Computed values

O(2×1)/Mo(110) with threefold-hollow adsorption at θ_O = 0.5, C atom (bonded to 3 H and C; 2.5 Å above the adsorbate-free surface's top heavy atom) of intact adsorbed acetylacetone (enol), surface concentration Γ = 0.89 nm⁻² by r²SCAN+rVV10 (remark: at best metastable, as a reacted form is lower) → d(C–H) 1.09 Å, bond length d(C-C) 1.49 Å
amorphous indium gallium zinc oxide with an atomic ratio of In:Ga:Zn = 4:2:3, O atom (bonded to 1 In and 2 Ga at 1.84 to 2.09 Å), undefected host, quenched structure no. 6 by r²SCAN with semicore states (remark: such values missed their lab check; a learned potential made the glass) → ¹⁷O quadrupolar coupling constant C_Q 5.21 MHz
Si, Mo interstitial defect (Mo(i)), charge +1, spin 1/2, about C3v symmetry, nucleus: Si with 4 Si at 2.34 to 2.46 Å and 1 Mo at 2.44 Å, 2.44 Å from the atom with the most spin, mean of 3 alike by DD-PBE0 on HSE06 geometries (remark: sensitive to the k-mesh) → site spin magnetisation (Voronoi-cell integration) 0.024 electrons
amorphous InGaZnO4 with a low mass density of 5.24 g cm⁻³, O atom (neighbours Ga at 1.83 Å (which has 3 O), In at 2.15 Å (5 O), In at 2.17 Å (5 O); 2.78 Å from the defect) at an O vacancy (charge +1; the missing O was bonded to 2 Ga and 2 Zn; nearest metals Ga at 1.7 Å, Zn at 2.1 Å, Zn at 2.3 Å, Ga at 2.6 Å and Zn at 3.5 Å) by r²SCAN (remark: not checked against measurements; a learned potential made the glass; the structure isn't a minimum in HSE06; this form is never the stable one in HSE06) → ¹⁷O a_iso -64.5 MHz, smallest-magnitude principal value of the ¹⁷O hyperfine tensor -53.8 MHz, principal ¹⁷O HFCC (middle in magnitude) -54.3 MHz, largest-magnitude principal value of the ¹⁷O hyperfine tensor -85.6 MHz
Al in place of one Ti atom 1.3 Å below the Si-terminated C49-TiSi2(021) surface, axes a < c < b, Al relaxes off the site by rev-vdW-DF2 (remark: the real surface would probably be partly covered by its own adatoms) → height h of Al above the top atoms of the bare surface -0.20 Å, shift of Al from its lattice site 1.11 Å, distance from the aluminum atom to its nearest silicon neighbor 2.54 Å, distance from the aluminum atom to its nearest titanium neighbor 3.10 Å, partial charge on Al from Bader analysis 1.30 e, largest atomic displacement in the host lattice 0.33 Å
amorphous indium gallium zinc oxide with an atomic ratio of In:Ga:Zn = 1:4:1, H atom (neighbours Ga at 1.70 Å (which has 4 O), Zn at 1.81 Å (3 O); nearest O at 2.53 and 2.58 Å) at an O vacancy holding one H (charge 0; as H on metal; the missing O was bonded to 2 Ga and 1 Zn; nearest metals Ga at 1.8 Å, Ga at 2.0 Å, Zn at 2.1 Å, Ga at 2.9 Å and Ga at 3.6 Å) by r²SCAN (remark: a learned potential made the glass; it may ionize in a larger cell; this form is never the stable one in HSE06) → s-orbital spin population in the atom's PAW sphere 0.028 electrons
low quartz (SiO2), Al–F defect pair (Al(Si)–F(i)), -1 charge state, S = 1/2, symmetry close to C1 by r²SCAN on HSE06 geometries → net spin magnetization summed over all Al sites 0.00 electrons, net spin magnetization summed over all F sites 0.25 electrons, net spin magnetization summed over all O sites 0.76 electrons, net spin magnetization summed over all Si sites -0.01 electrons
bare β-Si3N4 (0001) surface, N atom (bonded to 2 H and C, and to Si of the surface) of intact adsorbed aniline, surface concentration Γ = 0.67 nm⁻² by PBEsol ΔSCF on r²SCAN+rVV10 geometries (remark: not checked against measurements; the surface is metastable, as it has a lower form) → N 1s core-level shift (CLS) referenced to N bonded to 2 H and C in a free aniline molecule 1.98 eV